Calculated properties

Calculations on an Al-for-Sn substitution (site 2 of 3) in Sn4IrNi3La2 (#21) (1 in 12) with BEEF-vdW yield a DOS within ~0.4 eV of EF of 0.662 states/eV per atom.
With r2SCAN+rVV10, we obtain for a Co-for-Ni substitution (next to 3 Ga, 1 La, 3 Ni and 3 Y) in Ga2Ni4YLa (#187) (1 in 16) a DOS within ~0.4 eV of EF of 0.622 states/eV per atom.
With r2SCAN meta-GGA, we obtain for a Ga-for-In substitution in InPd2O4 (#15) (1 in 4) a DOS within ~0.4 eV of EF of 0.289 states/eV per atom.
Calculations on ordered MnP0.25As0.75 (#6) with HSE06 hybrid DFT yield a DOS within ~0.4 eV of EF of 0.416 states/eV per atom, an electron spin polarization in an energy window around EF of -21.86 % and a largest on-site spin moment of 3.188 Bohr magnetons.
Calculations on ordered Ta0.75Nb0.25C (#166) with DFT (PBEsol) yield a DOS within ~0.4 eV of EF of 0.322 states/eV per atom, a Voigt–Reuss–Hill shear modulus of 224.0 GPa, an E_VRH of 550.6 GPa, an elastic tensor component C11 of 620.6 GPa, an elastic tensor component C12 of 175.5 GPa and an elastic tensor component C13 of 220.8 GPa.
Calculations on Sc6Se5 (C2/m) with r2SCAN+rVV10 yield a DOS within ~0.4 eV of EF of 0.613 states/eV per atom.
Calculations on La substituting for Sr in infinite-layer SrCuO2 (P4/mmm) (1 in 8) with DFT (PBEsol) yield a DOS within ~0.4 eV of EF of 0.170 states/eV per atom.
Calculations on Al2Pd8Hf (#71) with r2SCAN meta-GGA yield a DOS within ~0.4 eV of EF of 0.311 states/eV per atom.
Calculations on PtIrSr2Si2 (#115) with DFT-LDA yield a DOS within ~0.4 eV of EF of 0.427 states/eV per atom.
Calculations on a neutral Mo-site vacancy (site 1 of 3) in AlIrRuMo5 (#25) (32-atom cell) with r2SCAN meta-GGA yield a DOS within ~0.4 eV of EF of 0.720 states/eV per atom.
Calculations on Zn substituting for Ga (site 1 of 3) in Ca3Ga5 (P21/m) (1 in 20) with r2SCAN meta-GGA yield a DOS within ~0.4 eV of EF of 0.283 states/eV per atom.
Calculations on neutral interstitial Li in FeSc2S4 (#141) (28-atom cell) with HSE06 hybrid DFT yield a DOS within ~0.4 eV of EF of 0.003 states/eV per atom, a net spin magnetisation per cell of 15 Bohr magnetons and a largest on-site spin moment of 3.450 Bohr magnetons.